Calculated properties

the second transition state in the aqueous cleavage of the Si-Si bond of Si(OH)F-Si on an edge of a ten-atom cage cut from silicon and capped with H, as on a (100) face (a cluster model of silicon) by HF2⁻ with NH4⁺ (3 further explicit waters, etchant at 1 mol/L, its parts already together, associative path; at this point: Si-Si breaks) was studied in B3LYP-D4/C-PCM, where its d(Si–Si) for the bond to the leaving group equals 3.419 Å and its imaginary frequency magnitude equals 51 1/cm.
the product complex for the gas-phase ligand-exchange reaction RuCl2(CO)3 + Zn(C2H5)2 → Ru(C2H5)Cl(CO)3 + Zn(C2H5)Cl (spin-zero state) was studied in PW6B95-D3(BJ)//ωB97X-D3(BJ) (remark: not checked against measurements), where its H_rel (298 K, separated reactants as zero) equals -220.6 kJ/mol.
A Ti–O defect pair (Ti_Al–O_N) in wurtzite aluminum nitride (space group P63mc) (charge +1, spin 1/2, about Cs symmetry, nucleus: Al with 4 N at 1.88 to 1.89 Å, 3.23 Å from the atom with the most spin) was studied in HSE (remark: the isotropic part lacks core polarization), where its isotropic hyperfine parameter a for ²⁷Al equals 18.7 MHz and its ²⁷Al anisotropic hyperfine constant b (A∥ = a + 2b) equals 1.39 MHz.
Within r²SCAN, an O atom (bonded to 2 In and 1 Ga; 3.83 Å from the defect) at interstitial H (charge -1; as a hydroxyl; nearest metals Ga at 2.3 Å, Ga at 2.6 Å, In at 2.6 Å, Ga at 2.7 Å and In at 2.7 Å) in amorphous In-Ga-O with In:Ga = 1:1 (remark: not checked against measurements; a learned potential made the glass; metals trap two of the electrons, and in HSE06 such forms are almost never as stable as charge +1; includes a lasting rearrangement of the glass; without the cell's charged background, about 0.2 eV higher per unit of positive charge; with the core hole its sign may differ) is found to have a ΔEB(O 1s, initial state) with respect to the pristine-film O average of 0.10 eV and a change in the atom's initial-state O 1s binding energy on introducing the defect of 0.15 eV.
The removal of one surface atom as GaH2(g) on H/GaAs(110) with 17.7 H atoms nm⁻² adsorbed on the originally clean surface (cell area 1.35 nm²) was studied in r2SCAN+rVV10 (remark: not checked against measurements; a rebuilt layer, which a real surface needn't reach; an upper bound), where its removal energy at the easiest site found, with any ligands taken from the surface equals 4.00 eV.
the reaction Ti(N(CH3)2)2Cl2* → Ti(CH3NCH2)(N(CH3)2)Cl2* + H* on Al-terminated Al3Ti(110) precovered with 17.1 Al per nm² (1.4 nm² cell) was studied in harmonic transition-state theory on r2SCAN+rVV10//rev-vdW-DF2 (remark: the same calculation in rev-vdW-DF2 missed its lab check on clean surfaces' barriers; may be too fast, as any rise to the separated fragments isn't counted), where its log10 of the forward rate coefficient in s⁻¹ at 200 °C equals 1.9, its log10 of the forward rate coefficient in s⁻¹ at 300 °C equals 3.8, its log10 of the forward rate coefficient in s⁻¹ at 400 °C equals 5.1 and its reactive sticking coefficient at 300 °C (log10) equals -8.2.
Within r²SCAN, α-Ga2O3 (R-3c) with In/(In+Ga) = 6.25% (2.6×10²¹ cm⁻³) (periodic neutral impurities, r2SCAN lattice of the undoped host, spin-orbit coupling neglected) (remark: not checked against measurements) is found to have a number of free carriers per dopant atom in the host bands of 0.00.
Within r²SCAN, Hf0.25Zr0.75O2 in the antipolar Pbca structure with a cation-site Si doping level of 6.25% (no applied stress, one SQS realization with cell contents Zr23Hf7Si2O64) (remark: not checked against measurements; a more distorted form of the stress-free polar phase is lower) is found to have an energy relative to the polar orthorhombic Pca2_1 phase of 25.5 meV per formula unit.
An O atom (bonded to 2 Si at 1.63 to 1.66 Å with an angle of 130°; 3.4 Å from the defect's centre; 0.8 Å into the amorphous SiO2 from the interface) at a Si dangling bond (backed by three Si) (charge 0; spin moment 1 μB; 0.8 Å into the Si0.75Ge0.25 from the interface) in a stack of SiO2 on (001)-oriented Si0.75Ge0.25 strained to match the silicon lattice was studied in PBEsol ΔSCF on HSE06 geometries (remark: atoms' shifts narrowly missed their lab check; one small model of the interface; the alloy is an ordered stand-in; the mean of any spin-split line), where its core-level shift (CLS) of O 1s from its mean binding energy inside the pristine (defect-free) amorphous SiO2 equals -1.14 eV.
initially clean Rh(111) after adsorption of 12.1 Cl atoms per nm² (cell area 0.75 nm²) was studied in r2SCAN+rVV10 (remark: a rebuilt layer, which a real surface needn't reach; from a provisional projection; r2SCAN+rVV10's magnetism here may be an artefact), where its bond-averaged Cl-Rh ICOHP for added Cl atoms with Rh coordination number 2 equals -2.33 eV and its ICOBI_avg (Cl–Rh) for added Cl with 2 Cl–Rh bonds equals 0.35.
the reaction Ir(C2H4)2(Cp)* → Ir(cyclo[CCHCHCHCH])(C2H4)2* + H* on Ir(211) precovered with 7.7 NH per nm² (A = 1.82 nm²) was studied in RPBE//rev-vdW-DF2 (remark: any barrier to entering the layer is left out; the top lies below the separated reactants or products), where its transition-state energy relative to the gas-phase reactant equals 1.34 eV.
A freestanding (101) thin film (t = 0.83 nm) of IrSi (iridium monosilicide) (space group Pnma) (12 atomic layers, Ir termination top and bottom, bulk-truncated d12(Ir–Si) = 0.21 Å) was studied in RPBE on rescaled r2SCAN geometries (remark: functionals differ widely on its moments), where its N(EF) equals 0.529 states/(eV atom).
Within HSE, a Ga–C defect pair (Ga_Hf–C_O) in HfZrO4 (HZO) (space group Pc) (polar orthorhombic phase, Hf and Zr in alternate (001) planes, charge 0, spin 1/2, on the O site with 2 Hf and 1 Zr at a mean 2.11 Å, about C1 symmetry, nucleus: Zr with 7 O at 2.03 to 2.83 Å and 1 C at 2.31 Å, 2.31 Å from the atom with the most spin) (remark: this charge is never the stable one) is found to have an e²qQ/h (⁹¹Zr) of 23.5 MHz, a quadrupolar asymmetry parameter ηQ of 0.23, a Voronoi spin population of the atom of -0.002 electrons, a s-orbital spin population in the atom's PAW sphere of -0.002 electrons, a Nd↑ − Nd↓ in the atom's PAW sphere of -0.004 electrons and an atomic f spin population ρf (PAW sphere) of 0.001 electrons.
Within rev-vdW-DF2 on r2SCAN+rVV10 geometries, the reaction Si-O + HCl → Si-Cl + H-O of one molecule with one Si-O bond in Al2SiO5 with an amorphous structure (single typical site: bond length 1.63 Å, Si under attack with 4 O neighbors, departing O with 2 Si neighbors and a bond angle of 137°) (remark: not checked against measurements; a learned potential made the glass; other bonds change too; the search is unsure in glasses with a metal; includes a lasting rearrangement of the glass) is found to have an energy of the pre-reaction complex relative to the gas-phase molecule and the bare glass of 0.46 eV.
Within ωB97M-V/SMD//B3LYP-D4 with no outer waters, the aqueous equilibrium [Au(SO4)(H2O)]⁻ + SO4²⁻ ⇌ [Au(SO4)2]³⁻ + H2O (ligand, in any protonation state: sulfate) (remark: this method missed its lab check; the method's mean absolute error on like measurements is 9.3 log units) is found to have a log10 of the stability constant at 25 °C of 5.5 and a standard reaction Gibbs energy at 25 °C of -31.1 kJ/mol.
Within r²SCAN, O migration by the interstitial mechanism in VC (space group Fm-3m) (at rest O takes a site of C and pushes that atom out, at the highest saddle for diffusion in three dimensions, O next to 4 C and 4 V) (remark: run without spin, though r2SCAN would give the crystal moments) is found to have a shortest oxygen-carbon distance of 1.81 Å, a shortest oxygen-vanadium distance of 1.91 Å, a distance from O to the nearest ideal C lattice site of 1.55 Å and an O jump distance of 0.95 Å.